ordered Sn0.5Ge0.5O2 (P21/c, No. 14), temperature: 300 by HSE06 => lattice thermal conductivity along the c axis at 300 K (BTE, HSE06) 20.31 W/mK
As2TeO8 (P21/c, No. 14), temperature: 300 by HSE06 => lattice thermal conductivity along the c axis at 300 K (BTE, HSE06) 13.96 W/mK
RhBO3 (R-3c, No. 167), temperature: 300 by HSE06 => lattice thermal conductivity along the c axis at 300 K (BTE, HSE06) 64.52 W/mK
ordered Ga0.25Al0.75N (Pmn21, No. 31), temperature: 300 by HSE06 => lattice thermal conductivity along the c axis at 300 K (BTE, HSE06) 127.09 W/mK
BeZnTe2 (I-42d, No. 122), temperature: 300 by HSE06 => lattice thermal conductivity along the c axis at 300 K (BTE, HSE06) 15.42 W/mK, Δκ_L/κ_L from natural to isotopically pure composition (HSE06, 300 K) 6.2 %
GaSiS (R-3m, No. 166), temperature: 300 by HSE06+D3 => lattice thermal conductivity along the c axis at 300 K (BTE, HSE06) 3.86 W/mK
ScAlB2O6 (R-3, No. 148), temperature: 300, grain: 20 by HSE06 => lattice thermal conductivity along the c axis at 300 K (BTE, HSE06) 18.97 W/mK
Nb3CuO8 (P-1, No. 2), temperature: 300 by HSE06 => lattice thermal conductivity along the c axis at 300 K (BTE, HSE06) 3.36 W/mK